Calculated properties

Compound & Case & Theory & Remark & Result \\
\hline
adsorption structure of AlCl3 on dehydrated a-SiO2 bearing 1.4 free OH nm⁻² and strained, surface-exposed silicon atoms & coverage 0.69 per nm², intact & rev-vdW-DF2//r2SCAN+rVV10 & the same calculation in r2SCAN+rVV10 missed its lab check; one small patch, and a learned potential made the glass; counts from the monomer, though the vapour can be largely dimers; the surface is metastable, as it has a lower form; at best metastable, as a reacted form is lower in r2SCAN+rVV10 & adsorption energy E_ads (negative = exothermic) -1.37 eV \\
H2O2 on 4H-SiC(0001) terminated by one H atom per surface Si atom & coverage 1.02 per nm², intact & RPBE-D3//r2SCAN+rVV10 & not checked against measurements; at best metastable, as a reacted form is lower in r2SCAN+rVV10 & adsorption energy E_ads (negative = exothermic) -0.15 eV \\
XeF2 adsorbed on amorphous Al2O3 with 7.2 F per nm² & coverage 0.90 per nm², intact & HSE06-D3//r2SCAN+rVV10 & not checked against measurements; one small patch, and a learned potential made the glass; the surface is metastable, as it has a lower form; at best metastable, as a reacted form is lower in r2SCAN+rVV10 & adsorption energy E_ads (negative = exothermic) -1.33 eV \\
SiF(CH3)3 adsorbed on Mo(110) & - & RPBE//rev-vdW-DF2 & the same calculation in rev-vdW-DF2 missed its lab check & E_ads (negative if bound) 0.16 eV; E_f (vs. CH4(g), SiH4(g), HF(g), H2(g)) -0.10 eV \\
TiF3 adsorbed on N/Ti-terminated TiN(100) & - & optB88-vdW//rev-vdW-DF2 & the same calculation in rev-vdW-DF2 missed its lab check & E_ads (negative if bound) -2.79 eV; formation energy, ΔE_form, using solid Ti, HF gas and H2 gas as references -6.25 eV \\
Pt(MeCp)Me3 adsorbed on β-Si3N4(0001) with 6.0 NH2 and 6.0 NH per nm² & coverage 0.67 per nm², intact & RPBE-D3//r2SCAN+rVV10 & not checked against measurements & adsorption energy E_ads (negative = exothermic) -0.65 eV \\
CH3CH(CH3)NH2 adsorbate on CoSi2(111), Si-terminated & - & RPBE//rev-vdW-DF2 & the same calculation in rev-vdW-DF2 missed its lab check & E_ads (negative if bound) -0.47 eV; formation energy relative to CH4(g), NH3(g) and H2(g) 2.09 eV \\
AlH2(acac) adsorbed on Al-terminated θ-CuAl2(001) & acac: acetylacetonate & rev-vdW-DF2 & this method missed its lab check; the surface itself rearranges & E_ads (negative if bound) -2.23 eV; ΔE_form (ref. Al(s), CH4(g), H2O(g), H2(g)) 2.00 eV \\
BuOH adsorbed on bare Ru(0001) & coverage 0.99 per nm², intact & r2SCAN+rVV10 & this method missed its lab check & adsorption energy E_ads (negative = exothermic) -1.29 eV \\
Si(OEt)4 adsorbed on hydroxylated wurtzite ZnO(10-10), with 3.0 terminal OH, 3.0 bridging OH and 3.0 H2O per nm² & coverage 0.75 per nm², intact & ωB97M-V//r2SCAN+rVV10 & not checked against measurements & adsorption energy E_ads (negative = exothermic) -1.00 eV \\
N2H4 adsorbed on bare MgO(100) & coverage 0.71 per nm², intact & RPBE-D3//r2SCAN+rVV10 & - & adsorption energy E_ads (negative = exothermic) -0.87 eV \\
hexafluorobutadiene adsorbed on hydroxylated monoclinic HfO2(-111), with 2.3 terminal OH and 2.3 bridging OH per nm² & coverage 0.76 per nm², intact & r2SCAN+rVV10 & not checked against measurements; a bond of the surface opens & adsorption energy E_ads (negative = exothermic) -1.16 eV \\
AlHMe2 adsorbed on Si(100)-(2×1), with one OH and one H on each dimer, and every OH on the same side of the row & coverage 0.85 per nm², intact & ωB97M-V//r2SCAN+rVV10 & not checked against measurements; counts from the monomer, though the vapour can be largely dimers & adsorption energy E_ads (negative = exothermic) -1.44 eV \\
N2H4 adsorbed on Ir(211) & - & RPBE//rev-vdW-DF2 & the same calculation in rev-vdW-DF2 missed its lab check & E_ads (negative if bound) -1.23 eV; formation energy w.r.t. NH3(g) + H2(g) 0.78 eV \\
NF3 on clean Si0.5Ge0.5(100), p(2×2) reconstruction with asymmetric (buckled) dimers & coverage 0.82 per nm², intact & rev-vdW-DF2//r2SCAN+rVV10 & the same calculation in r2SCAN+rVV10 missed its lab check; one random arrangement of the alloy; at best metastable, as a reacted form is lower in r2SCAN+rVV10 & adsorption energy E_ads (negative = exothermic) -0.16 eV \\
surface-bound C2H2 on silicon-terminated C54-TiSi2(111) & - & rev-vdW-DF2 & this method missed its lab check & E_ads (negative if bound) -2.47 eV; formation energy w.r.t. CH4(g) + H2(g) 2.04 eV \\